r2SCAN+SOC predicts that ordered W0.625Mo0.375 (space group R32) (remark: doubtful) has an electronic density of states near the Fermi level (within about 0.2 eV) of 0.376 states/eV per atom.